Simulation summary

tetragonal ordered CuGa₀.₅Al₀.₅Te₂ in I4̄, no. 82
functional: HSE
remark: doubtful: it includes the strain energy of another functional's geometry
formation enthalpy: -0.46 eV per atom

orthorhombic V₂ReCuAs₂ in Imma, no. 74
functional: PET-MAD-S 1.6 (machine-learned potential)
formation enthalpy: -0.18 eV per atom

In3Ga2P2As3 in C2
functional: DFT-LDA
remark: doubtful: it includes the strain energy of another functional's geometry
formation enthalpy: -0.25 eV per atom

tetragonal SrMgSn₂Al in I4̄m2, no. 119
functional: GGA-PBEsol
formation enthalpy: -0.36 eV per atom

orthorhombic ordered CaSn₂Se₀.₅S₂.₅ in Cmmm, no. 65
functional: GGA-PBEsol
formation enthalpy: -1.02 eV per atom

YTlSe3 in R3m
functional: r2SCAN+D3(BJ)
formation enthalpy: -1.20 eV per atom

YScAu2Ge2 in P3m1
functional: SevenNet-l3i5 (machine-learned potential)
formation enthalpy: -0.78 eV per atom

La6N2Se3S in C2
functional: GGA-PBEsol
formation enthalpy: -1.79 eV per atom

tetragonal PtPd₃ in I4/mmm, no. 139
functional: HSE
remark: doubtful: it includes the strain energy of another functional's geometry
formation enthalpy: -0.01 eV per atom

tetragonal Au₂AgCuIn₂ in P4̄m2, no. 115
functional: r2SCAN+SOC
formation enthalpy: -0.08 eV per atom

tetragonal ZrCu₅P in P4/mmm, no. 123
functional: PET-MAD-S 1.6 (machine-learned potential)
formation enthalpy: 0.07 eV per atom

trigonal ordered ZrS₀.₂₅Se₁.₇₅ in P3m1, no. 156
functional: MACE-MPA-0 (machine-learned potential)
remark: doubtful: it includes the strain energy of another functional's geometry
formation enthalpy: -1.35 eV per atom

Zr2V3Ir in R-3m
functional: mBEEF
formation enthalpy: -0.48 eV per atom

hexagonal YTeH in P6̄m2, no. 187
functional: SevenNet-0+D3(BJ) (machine-learned potential)
formation enthalpy: -1.24 eV per atom

W3MoO8 in Pmm2
functional: rVV10
formation enthalpy: -2.02 eV per atom

tetragonal Pt₄Ag₆LiAu in I4/mmm, no. 139
functional: r²SCAN
formation enthalpy: -0.09 eV per atom

rhombohedral Sr₂Al₃Zn in R3̄m, no. 166
functional: GGA-PBEsol
formation enthalpy: -0.25 eV per atom

trigonal CsNaHgF₆ in P312, no. 149
functional: WC
remark: doubtful: it includes the strain energy of another functional's geometry
formation enthalpy: -1.75 eV per atom

rhombohedral ordered In₀.₂Ga₀.₈P₀.₄Sb₀.₆ in R3m, no. 160
functional: r²SCAN
formation enthalpy: -0.27 eV per atom

monoclinic Sr₂MgIn₃ in Cm, no. 8
functional: optB88-vdW
remark: doubtful: it includes the strain energy of another functional's geometry
formation enthalpy: -0.50 eV per atom

monoclinic Mn₂FeCo₃Si₆ in C2/m, no. 12
functional: GGA-PBEsol
formation enthalpy: -0.59 eV per atom

W4V2CN5 in P3m1
functional: PET-OMAD-S (machine-learned potential)
formation enthalpy: -0.52 eV per atom

tetragonal Y₃Si₂N₃O₄ in I4̄m2, no. 119
functional: GGA-PBEsol
formation enthalpy: -2.39 eV per atom

tetragonal TiV₂Cr in P4/mmm, no. 123
functional: GGA-PBEsol
formation enthalpy: 0.02 eV per atom